Computed values

Q: What does HISS give for the As$_\text{O}$ defect in beta-gallium oxide (C2/m) (3-fold Ga-coordinated O site, mean distance 1.87 Å, total magnetic moment 0 μB for q = +1 and 1 μB for q = 0, metastable configuration for q = 0) (remark: one charge is never the lowest (negative U))?
A: The mass-weighted structural difference ΔQ = (Σ m$_{i}$ ΔR_i²)^½ between charge states +1 and 0 is 3.60 amu^½ Å and the peak atomic displacement for the +1/0 charge-state pair is 0.48 angstrom.

Q: What does r²SCAN give for Co at the Mo/β-Si$_{3}$N$_{4}$ coincidence phase boundary, (110) plane of Mo against (0001) plane of β-Si$_{3}$N$_{4}$ (one solute atom per 1.05 nm², with Si$_{3}$N$_{4}$ strained 3.6% and 1.5% to fit a 15:2 surface-cell match at 19.5° rotation) (remark: this method missed its lab check; an idealized interface, with no sites tried inside the Si3N4)?
A: The change in ideal work of separation per segregant atom, Rice-Wang thermodynamic model, segregant on the Mo fracture surface (negative if embrittling) is 0.73 eV and the ΔW$_{sep}$ (solute on the Mo fracture surface) is 0.11 J m-2.

Task: estimate the harmonic transition-state theory on optB88-vdW//rev-vdW-DF2 result for the reaction Mo((CH3)3CN)2(N(CH3)2)2* → Mo((CH3)3CN)2(N(CH3)2)* + N(CH3)2* on Mo(111) (remark: the same calculation in rev-vdW-DF2 missed its lab check on barriers).
Answer: log10(k$_{f}$/s⁻¹) at 200 °C 11.3, log10(k$_{f}$/s⁻¹) at 300 °C 11.6, log10(k$_{f}$/s⁻¹) at 400 °C 11.8, log₁₀(k_−1/s⁻¹), reverse step, per site with θ = 1 for each reacting adsorbate, T = 300 °C -6.4 and log10 of the probability of reaction per surface impingement from the gas at 300 °C 0.0

Task: estimate the harmonic transition-state theory on optB88-vdW//rev-vdW-DF2 result for the elementary step Ru(CO)$_{5}$* → Ru(CO)$_{4}$* + CO* on the Ru/Si-terminated (110) surface of RuSi in the CsCl structure type (remark: the same calculation in rev-vdW-DF2 missed its lab check on barriers; it probably has a faster way to split; further bonds break past the saddle).
Answer: log10(k$_{f}$/s⁻¹) at 200 °C 9.8, log10(k$_{f}$/s⁻¹) at 300 °C 10.3, log10(k$_{f}$/s⁻¹) at 400 °C 10.6, log₁₀(k_−1/s⁻¹), reverse step, per site with θ = 1 for each reacting adsorbate, T = 300 °C -3.8 and log10 of the probability of reaction per surface impingement from the gas at 300 °C 0.0

Task: estimate the r2SCAN on r2SCAN+rVV10 geometries result for a freestanding HfO$_{2}$ membrane with (001) faces and 6 cation layers, derived from the tetragonal P42/nmc polymorph (clean surfaces, relaxed under symmetry constraints at biaxial strain ε = +3%, indices of the 3.6 × 3.6 × 5.2 Å bulk cell) (remark: not checked against measurements; keeps its phase only while its symmetry is held).
Answer: surface energy γ (mean of both faces, relative to the equally strained crystal) 1.49 J m-2, total energy referenced to the zero-strain bulk monoclinic phase (space group P21/c) 661.8 meV per cation and absolute value of the vacuum-level discontinuity across the film 0.00 eV

Q: What does ωB97M-V//ωB97X-D3(BJ) give for gaseous Fe(C2Me2)(CO)3⁺ (cation of: (2-butyne)tricarbonyliron) (remark: a ground state's spin is unsure)?
A: The spin multiplicity of the ground state is 4.

Task: estimate the r2SCAN on HSE06 geometries result for the N$_\text{Si}$ defect in beta-silicon nitride (charge -2, spin 1/2, about C1 symmetry, nucleus: N with 2 N at 1.42 to 1.43 Å, part of the defect and with the most spin) (remark: in a test radical the isotropic part was over 25% off the all-electron value).
Answer: isotropic part of the nitrogen-14 hyperfine tensor 57.9 MHz and ¹⁴N dipolar HFCC A$_{dip}$ (A∥ = A$_{iso}$ + 2A_dip) 39.7 MHz

Q: What does LC-ωPBE-D3(BJ)/SMD//B3LYP-D4 give for the aqueous cleavage of the Si-O bond of SiF3-OSiH3 (a cluster model of SiO2) by water (helped by H3PO4) (3 further explicit waters, etchant at 1 mol/L, associative path) (remark: this method missed its lab check; the change with temperature is unreliable)?
A: The log10 of the pseudo-first-order Eyring rate constant per bond in s⁻¹ at 80 °C and 1 mol/L etchant is 3.8 and the log10 of the pseudo-first-order Eyring rate constant per bond in s⁻¹ at 160 °C and 1 mol/L etchant is 3.6.

Task: estimate the a collision-limit estimate on ωB97M(2)//PBE0-D3(BJ) result for the gas-phase reaction WOF4(NCMe) → WOF4 + MeCN (NCMe: acetonitrile) (remark: not checked against measurements).
Answer: log10 k$_{∞}$ (s⁻¹), upper bound, 200 °C 7.8, log10 k$_{∞}$ (s⁻¹), upper bound, 300 °C 9.3 and log10 k$_{∞}$ (s⁻¹), upper bound, 400 °C 10.3

Task: estimate the HISS result for interstitial H in amorphous InGaZnO4 of low density (5.53 g/cm³) (remark: a learned potential made the glass; not checked against measurements; leaves out levels buried in the valence band; some of its traps are shallow in r2SCAN, and may ionise in a larger cell).
Answer: standard deviation over sites of the filled Kohn-Sham defect level (charge -1, as a hydroxyl beside two trapped electrons) 0.48 eV

Q: What does rev-vdW-DF2//r2SCAN+rVV10 give for the reaction Ru(C6H6)(chd) → C12H13Ru* + H* (by C-H scission; Ru(C6H6)(chd) = (benzene)(1,3-cyclohexadiene)ruthenium) at a full inhibitor layer of acetylacetone (enol) (bound by Hacac → C5H7O2* + ½ H2; 2.5 per nm²), less one molecule per cell, on clean Ru(0001) (1.57 nm² supercell) (remark: not checked against measurements; a spectator ligand has slipped on or left its metal; its electronic state is in doubt)?
A: The adsorbed-product state energy with respect to the isolated reactants is -0.25 eV.

Task: estimate the r²SCAN result for a nearest-neighbor O$_\text{i}$–C$_\text{Al}$ pair in sapphire (alumina) (net charge -3 e).
Answer: average net Bader charge of 2 oxygen atoms at a distance of 3.2 Å from the defect centre -1.65 e and O Bader charge (one atom, 3.5 Å from the defect center) -1.67 e

Task: estimate the HISS result for N-doped amorphous Ga-Zn-O (one N_O, Ga:Zn = 1:5) (at an O site with original Zn–O bond lengths of 1.89, 1.94, 1.96 and 2.19 Å) (remark: a learned potential made the glass; not checked against measurements, and a related check on crystals missed; one site in one model).
Answer: E$_{CBM}$ - E(+1/-1) 1.30 eV and E(+1/-1) - E$_{VBM}$ 2.19 eV

Q: What does detailed balance with unit sticking on rev-vdW-DF2 give for HCHO adsorbed on Si-terminated PtSi(011) (axes b < a < c) (remark: this method missed its lab check on binding energies)?
A: The log10 k$_{des}$ (s⁻¹) at 200 °C is -3.0, the log10 k$_{des}$ (s⁻¹) at 300 °C is 0.5 and the log10 k$_{des}$ (s⁻¹) at 400 °C is 2.9.

Task: estimate the LDA result for dual cation-doped m-ZrO$_{2}$ (P21/c) with La on 6.25% and Si on 3.12% of cation sites and charge-compensating vacancies on 1.56% of O sites (zero external stress, random alloy modelled by one Zr$_{29}$La$_{2}$SiO$_{63}$ SQS) (remark: not checked against measurements).
Answer: mean optical dielectric constant 5.16

Q: What does ωB97M-V//ωB97X-D3(BJ) give for gaseous ZrMeF3 (name: trifluoro(methyl)zirconium) (remark: not checked against measurements)?
A: The vertical ionisation energy (VIE) is 10.75 eV, the first adiabatic ionization energy is 9.76 eV, the electron affinity (adiabatic) is 0.34 eV and the first VDE of the corresponding monoanion is 1.38 eV.

Q: What does ωB97M-V with measured sublimation enthalpies and rev-vdW-DF2's formation energy of the solid give for the reaction IrH(PF3)4(g) + Al(C2H5)3(g) → IrAl(s) + 4 PF3(g) + 3 C2H4(g) + 2 H2(g) (remark: this method missed its lab check)?
A: The enthalpy change of the reaction at 298 K is 3.07 eV.

Task: estimate the r²SCAN result for an In atom (bonded to 5 O; 3.56 Å from the defect) at interstitial H (charge -1; as a hydroxyl; nearest metals Zn at 2.3 Å, Zn at 2.6 Å, Zn at 2.6 Å, Zn at 2.6 Å and Zn at 2.7 Å) in amorphous In-Zn oxide (In:Zn = 1:2) (remark: such values missed their lab check, which had only other elements; a learned potential made the glass; it may ionize in a larger cell; metals trap two of the electrons, and in HSE06 such forms are almost never as stable as charge +1; the sign means little, as η is near 1).
Answer: C_Q(¹¹⁵In) 154 MHz and EFG asymmetry parameter η 0.91

Task: estimate the RPBE//r2SCAN+rVV10 result for the reaction Ge2H6(g) + H* → GeH3* + GeH4(g) (exchange with a surface group; the molecule's Ge atom gives one of its own H atoms to the leaving group, and takes the surface's) at a surface Si atom on H-covered Si(110) (1.25 nm² surface cell) (remark: not checked against measurements).
Answer: adsorption energy before reaction (negative if bound) 0.16 eV, reaction energy with both reactants and products at infinite separation 0.22 eV, E$_{rxn}$ with the gaseous product still adsorbed, relative to the separated reactants 0.32 eV and desorption energy E$_{des}$ (gaseous product) -0.10 eV

Task: estimate the r2SCAN+rVV10//rev-vdW-DF2 result for AlHF* → AlF* + H* on Al/Co-terminated CoAl(110) (remark: this method puts whole depositions too far uphill; the slab's lower magnetic state isn't used).
Answer: reaction energy relative to isolated adsorbed species, without coadsorbate interactions -0.13 eV

Task: estimate the LDA result for polar orthorhombic HfO$_{2}$ whose cation sites are 6.25% Gd and 3.12% Ce, with 1.56% of the O sites vacant to compensate (zero pressure, single Hf$_{29}$Gd$_{2}$CeO$_{63}$ SQS realization, uniform (no nucleation or domain walls) switching through the tetragonal phase) (remark: the same calculation in r2SCAN+rVV10 missed its lab check; real films switch at far lower fields).
Answer: intrinsic coercive field from the maximum slope of the switching path, forward 13.0 MV/cm and homogeneous-switching coercive field from the path's steepest slope, backward 9.2 MV/cm

Q: What does transition-state theory on r2SCAN+rVV10 give for the reaction O-H* + HfCp(NMe2)3 → O-Hf(C5H5)(NMe2)2* + HNMe2 (HfCp(NMe2)3 = (cyclopentadienyl)tris(dimethylamido)hafnium) at a full inhibitor layer of butyl(dimethylamino)dimethylsilane (bound by SiMe2(nBu)(NMe2) + H* → SiC6H15* + C2H7N; 2.1 per nm²) on amorphous SiO2 with 4.1 OH per nm² (1.45 nm² cell, gas at 10 Pa) (remark: not checked against measurements; a spectator ligand has slipped on or left its metal; an unconfirmed saddle; one patch of a glass that a learned potential made; the slab has a lower form; with estimated vibrations)?
A: The log10 of the backward rate constant (s⁻¹) at 250 °C is 11.9.

Task: estimate the GGA-PBEsol result for As on Si's site next to a vacancy of Si in C54 TiSi2 (Fddd) (in the lowest form on its migration path) (remark: a rival form or path lies close; not checked against measurements).
Answer: Ω$_{rel}$ 0.5 Å3

Task: estimate the r2SCAN on r2SCAN+rVV10 geometries result for one CO2 molecule in organosilicate glass (SiCOH) with two methyl groups to three Si (modelled as Si27C18O45H54) (at one cell's bottleneck, centred 1.95 Å from the nearest atom of the undisturbed glass, closest contact O to H 2.27 Å) (remark: not checked against measurements; the glass is a bond-switching model).
Answer: activation energy for permeation, from the gas phase to the top of the easiest path through the glass 0.13 eV and activation energy for diffusion, from the most stable site to the top of the easiest path through the glass 0.35 eV